{"compound": "InGaZnO₄ quenched into the amorphous state at 270 K ps⁻¹", "system": "Ga atom (bonded to 5 O; 3.55 Å from the defect) at interstitial H (charge +1; as a hydroxyl; nearest metals Ga at 2.4 Å, Zn at 2.5 Å, Ga at 3.2 Å, Ga at 3.3 Å and In at 3.4 Å)", "method": "r²SCAN", "remark": "such values missed their lab check; a learned potential made the glass", "quadrupole coupling C_Q of ⁷¹Ga [MHz]": 11.4, "field-gradient asymmetry η": 0.19}
{"compound": "amorphous GaZnO_x (Ga/Zn = 1/1)", "system": "Ga atom (bonded to 4 O; 3.48 Å from the defect) at an O vacancy (charge 0; the missing O was bonded to 2 Ga and 1 Zn; nearest metals Ga at 1.5 Å, Ga at 1.7 Å, Zn at 2.5 Å, Ga at 3.5 Å and Ga at 3.8 Å)", "method": "LAK on r2SCAN geometries", "remark": "such values missed their lab check; a learned potential made the glass", "quadrupole coupling C_Q of ⁷¹Ga [MHz]": 11.5}
{"compound": "amorphous Ga-Zn oxide (Ga:Zn = 5:1)", "system": "Ga atom (bonded to 5 O at 1.89 to 2.08 Å), defect-free, quenched sample 8", "method": "r²SCAN", "remark": "such values missed their lab check; a learned potential made the glass", "quadrupole coupling C_Q of ⁷¹Ga [MHz]": 18.7, "field-gradient asymmetry η": 0.66}
{"compound": "amorphous 1:3:6 indium-gallium-zinc oxide", "system": "Ga atom (bonded to 4 O; 3.87 Å from the defect) at an O vacancy (charge 0; the missing O was bonded to 1 Ga and 2 Zn; nearest metals Zn at 1.3 Å, Ga at 1.6 Å, Ga at 2.8 Å, Zn at 2.9 Å and Zn at 3.4 Å)", "method": "LAK on r2SCAN geometries", "remark": "such values missed their lab check; a learned potential made the glass; the sign means little, as η is near 1", "quadrupole coupling C_Q of ⁷¹Ga [MHz]": 17.3}
{"compound": "amorphous InGaO_x (In/Ga = 1/5)", "system": "Ga atom (bonded to 4 O; to 5 O without the defect; 2.49 Å from the defect) at an O vacancy holding two H (charge +2; as one H on metal and a hydroxyl; the missing O was bonded to 3 Ga; nearest metals Ga at 1.8 Å, Ga at 2.1 Å, Ga at 2.1 Å, Ga at 3.1 Å and Ga at 3.6 Å)", "method": "r²SCAN", "remark": "such values missed their lab check; a learned potential made the glass", "quadrupole coupling C_Q of ⁷¹Ga [MHz]": 23.1, "field-gradient asymmetry η": 0.58}
{"compound": "amorphous GaZnO_x (Ga/Zn = 1/2)", "system": "Ga atom (bonded to 4 O; 3.59 Å from the defect) at an O vacancy holding two H (charge 0; as two H on metals; the missing O was bonded to 4 Zn; nearest metals Zn at 1.6 Å, Zn at 1.8 Å, Zn at 2.3 Å, Zn at 2.6 Å and Zn at 3.4 Å)", "method": "HSE06 on r2SCAN geometries", "remark": "such values missed their lab check; a learned potential made the glass; the sign means little, as η is near 1", "quadrupole coupling C_Q of ⁷¹Ga [MHz]": 8.4}
{"compound": "amorphous 1:4:1 indium-gallium-zinc oxide", "system": "Ga atom (bonded to 4 O; 2.61 Å from the defect) at interstitial H (charge -1; as H on metal; nearest metals Ga at 1.5 Å, Ga at 2.6 Å, Ga at 2.6 Å, In at 2.9 Å and Zn at 3.2 Å)", "method": "HSE06 on r2SCAN geometries", "remark": "such values missed their lab check; a learned potential made the glass; usually not the lowest form at this charge; includes a lasting rearrangement of the glass", "quadrupole coupling C_Q of ⁷¹Ga [MHz]": 15.0}
{"compound": "non-crystalline Ga₂O₃", "system": "Ga atom (bonded to 4 O at 1.84 to 1.89 Å), defect-free, melt-quenched sample 8", "method": "HSE06 on r2SCAN geometries", "remark": "such values missed their lab check; a learned potential made the glass", "quadrupole coupling C_Q of ⁷¹Ga [MHz]": 10.0}
{"compound": "amorphous GaZnO_x (Ga/Zn = 2/1)", "system": "Ga atom (bonded to 4 O; 4.00 Å from the defect) at interstitial H (charge +1; as a hydroxyl; nearest metals Ga at 2.3 Å, Zn at 2.6 Å, Zn at 2.6 Å, Ga at 3.0 Å and Zn at 3.3 Å)", "method": "HSE06 on r2SCAN geometries", "remark": "such values missed their lab check; a learned potential made the glass", "quadrupole coupling C_Q of ⁷¹Ga [MHz]": -16.3}
{"compound": "amorphous In-Ga-Zn oxide (In:Ga:Zn = 3:2:1)", "system": "Ga atom (bonded to 4 O; 3.89 Å from the defect) at an O vacancy (charge 0; the missing O was bonded to 1 In, 1 Ga and 2 Zn; nearest metals In at 1.7 Å, Zn at 1.9 Å, Zn at 2.2 Å, Ga at 2.6 Å and In at 3.6 Å)", "method": "HSE06 on r2SCAN geometries", "remark": "such values missed their lab check; a learned potential made the glass; includes a lasting rearrangement of the glass", "quadrupole coupling C_Q of ⁷¹Ga [MHz]": 13.6}
{"compound": "amorphous InGaO_x (In/Ga = 1/2)", "system": "Ga atom (bonded to 4 O; 3.67 Å from the defect) at an O vacancy (charge +2; the missing O was bonded to 2 In and 1 Ga; nearest metals In at 2.2 Å, In at 2.3 Å, Ga at 2.8 Å, Ga at 3.3 Å and Ga at 3.5 Å)", "method": "r²SCAN", "remark": "such values missed their lab check; a learned potential made the glass; includes a lasting rearrangement of the glass", "quadrupole coupling C_Q of ⁷¹Ga [MHz]": 29.2, "field-gradient asymmetry η": 0.33}
{"compound": "amorphous 2:3:1 indium-gallium-zinc oxide", "system": "Ga atom (bonded to 5 O; 3.39 Å from the defect) at an O vacancy with one H 3.9 Å away (charge -1; as H on metal; the missing O was bonded to 1 In, 2 Ga and 1 Zn; the metals nearest to the vacant site are Zn at 1.5 Å, Ga at 1.8 Å, Ga at 2.1 Å, Zn at 2.6 Å and In at 3.6 Å)", "method": "LAK on r2SCAN geometries", "remark": "such values missed their lab check; a learned potential made the glass; metals trap two of the electrons, and in HSE06 such forms are almost never as stable as charge +1", "quadrupole coupling C_Q of ⁷¹Ga [MHz]": -28.8}
{"compound": "amorphous GaZnO_x (Ga/Zn = 1/5)", "system": "Ga atom (bonded to 4 O; 3.85 Å from the defect) at interstitial H (charge +1; as a hydroxyl; nearest metals Zn at 2.5 Å, Zn at 2.6 Å, Zn at 2.6 Å, Zn at 2.7 Å and Zn at 2.7 Å)", "method": "r²SCAN", "remark": "such values missed their lab check; a learned potential made the glass; includes a lasting rearrangement of the glass; the sign means little, as η is near 1", "quadrupole coupling C_Q of ⁷¹Ga [MHz]": 8.2, "field-gradient asymmetry η": 0.94}
{"compound": "amorphous 1:1:4 indium-gallium-zinc oxide", "system": "Ga atom (bonded to 4 O; 3.69 Å from the defect) at an O vacancy (charge 0; the missing O was bonded to 1 In and 2 Zn; nearest metals Zn at 1.6 Å, Zn at 1.7 Å, In at 1.8 Å, Zn at 2.8 Å and In at 3.0 Å)", "method": "r²SCAN", "remark": "such values missed their lab check; a learned potential made the glass", "quadrupole coupling C_Q of ⁷¹Ga [MHz]": 12.0, "field-gradient asymmetry η": 0.20}
{"compound": "amorphous 4:1:1 indium-gallium-zinc oxide", "system": "Ga atom (bonded to 4 O; 3.18 Å from the defect) at interstitial H (charge -1; as a hydroxyl; nearest metals Zn at 2.4 Å, In at 2.7 Å, In at 3.1 Å, Ga at 3.1 Å and Ga at 3.2 Å)", "method": "HSE06 on r2SCAN geometries", "remark": "such values missed their lab check; a learned potential made the glass; it may ionize in a larger cell; metals trap two of the electrons, and in HSE06 such forms are almost never as stable as charge +1; includes a lasting rearrangement of the glass", "quadrupole coupling C_Q of ⁷¹Ga [MHz]": 17.8}
{"compound": "amorphous 1:2:1 indium-gallium-zinc oxide", "system": "Ga atom (bonded to 5 O; to 4 O without the defect; 3.24 Å from the defect) at interstitial H (charge -1; as H on metal; nearest metals Ga at 1.6 Å, Ga at 1.8 Å, Ga at 2.8 Å, In at 3.0 Å and Ga at 3.2 Å)", "method": "r²SCAN", "remark": "such values missed their lab check; a learned potential made the glass; usually not the lowest form at this charge; the sign means little, as η is near 1", "quadrupole coupling C_Q of ⁷¹Ga [MHz]": 20.0, "field-gradient asymmetry η": 0.97}
{"compound": "amorphous In-Ga oxide (In:Ga = 1:1)", "system": "Ga atom (bonded to 4 O; 3.55 Å from the defect) at an O vacancy holding one H (charge +1; as H on metal; the missing O was bonded to 1 In and 2 Ga; nearest metals Ga at 1.9 Å, Ga at 1.9 Å, In at 2.4 Å, In at 3.4 Å and Ga at 3.5 Å)", "method": "LAK on r2SCAN geometries", "remark": "such values missed their lab check; a learned potential made the glass", "quadrupole coupling C_Q of ⁷¹Ga [MHz]": -25.6}
{"compound": "amorphous In-Ga-Zn oxide (In:Ga:Zn = 1:1:2)", "system": "Ga atom (bonded to 4 O; 2.27 Å from the defect) at interstitial H (charge -1; as a hydroxyl; nearest metals Ga at 2.3 Å, Zn at 2.4 Å, In at 3.0 Å, Ga at 3.1 Å and In at 3.1 Å)", "method": "HSE06 on r2SCAN geometries", "remark": "such values missed their lab check; a learned potential made the glass; it may ionize in a larger cell; metals trap two of the electrons, and in HSE06 such forms are almost never as stable as charge +1", "quadrupole coupling C_Q of ⁷¹Ga [MHz]": 15.8}
{"compound": "amorphous 1:3:2 indium-gallium-zinc oxide", "system": "Ga atom (bonded to 4 O at 1.81 to 1.88 Å) (the highest in coupling of 3 such), defect-free, melt-quenched sample 6", "method": "HSE06 on r2SCAN geometries", "remark": "such values missed their lab check; a learned potential made the glass", "quadrupole coupling C_Q of ⁷¹Ga [MHz]": 20.0}
{"compound": "amorphous InGaO_x (In/Ga = 2/1)", "system": "Ga atom (bonded to 5 O at 1.85 to 2.00 Å), defect-free, melt-quenched sample 3", "method": "r²SCAN", "remark": "such values missed their lab check; a learned potential made the glass", "quadrupole coupling C_Q of ⁷¹Ga [MHz]": -16.5, "field-gradient asymmetry η": 0.88}
{"compound": "amorphous 3:1:1 indium-gallium-zinc oxide", "system": "Ga atom (bonded to 4 O; 3.72 Å from the defect) at interstitial H (charge -1; as a hydroxyl; nearest metals Ga at 2.4 Å, In at 2.5 Å, In at 2.6 Å, Ga at 2.9 Å and In at 3.1 Å)", "method": "HSE06 on r2SCAN geometries", "remark": "such values missed their lab check; a learned potential made the glass; it may ionize in a larger cell; metals trap two of the electrons, and in HSE06 such forms are almost never as stable as charge +1; includes a lasting rearrangement of the glass", "quadrupole coupling C_Q of ⁷¹Ga [MHz]": -22.4}
{"compound": "amorphous In-Ga oxide (In:Ga = 3:1)", "system": "Ga atom (bonded to 5 O at 1.86 to 1.98 Å), defect-free, quenched sample 6", "method": "HSE06 on r2SCAN geometries", "remark": "such values missed their lab check; a learned potential made the glass; the sign means little, as η is near 1", "quadrupole coupling C_Q of ⁷¹Ga [MHz]": 9.7}